Calculated properties

Calculations on Y$_3$Cu$_2$In$_3$(10$\bar{1}$0) surface (space group P$\bar{6}$2m) (d$_{slab}$ = 12.9 Å) with LDA yield an electronic DOS in a window of about ±0.2 eV centered on the Fermi energy of 0.834 states/eV per atom. With SCAN+rVV10, we obtain for Au$_2$InAl$_3$ (space group P$\bar{4}$m2) an electronic DOS in a window of about ±0.4 eV centered on the Fermi energy of 0.276 states/eV per atom. Calculations on BaAgBi(100) surface (space group P4/nmm) (d$_{slab}$ = 10.0 Å) with LDA yield an ionization potential (IP) of 2.98 eV. Calculations on Ga substituting for Hg in Li2HgBr4 (space group P-42m) (1 in 4) with PBEsol (remark: doubtful) yield a total magnetization of the cell of 0.209 μ_B and a largest local spin magnetic moment μ$_{spin}$ of 0.016 μ_B. Calculations on AlZn7S5Te3 (space group P1) (middle pair) with MS-B86bl (remark: doubtful: it includes the strain energy of another functional's geometry) yield a pair interaction energy (negative = attractive) of 0.055 eV. With PBEsol, we obtain for BaPdP(11$\bar{2}$0) surface (space group P6$_3$/mmc) (d$_{slab}$ = 8.3 Å) a work function of 3.21 eV. With r²SCAN+D3(BJ), we obtain for Sb substituting for Nb in NbW2S3Se3 (space group P3m1) (1 in 4) a substitutional energy of 4.81 eV. Calculations on Cu$_3$BiTe$_4$ (space group Fmm2) with r²SCAN yield a cell length a of 8.652 angstrom, a lattice constant b of 8.654 angstrom, a c lattice constant of 12.24 angstrom, a D$_{calc}$ of 6.595 g/cc, a mean nearest-neighbour distance of 2.608 angstrom and a mean bond length at the Bi site for 4-fold coordination of 2.957 angstrom.